Computed values

When the exchange reaction HfHCl<sub>3</sub>(g) + AlH<sub>3</sub>(g) → HfH<sub>2</sub>Cl<sub>2</sub>(g) + AlH<sub>2</sub>Cl(g) is calculated with ωB97X-D3(BJ), the distance between the Hf and Cl atoms of the reacting bond in the first reactant is 2.32 Å, the Hf-Cl Mayer BO (reacting bond, reactant 1) is 1.16, the Hirshfeld stockholder charge of the first reactant's hafnium atom is 0.66 e, the length of the reacting Al–H bond in the second reactant is 1.59 Å, the Mayer bond index for the Al-H bond that reacts in the second reactant is 0.95 and the Al Hirshfeld charge (reactant 2) is 0.49 e.